Computed values

Q: What does r2SCAN+U give for Na2LiNpBr6 (space group R3)?
A: The atomic volume is 30.4 Å^3/atom.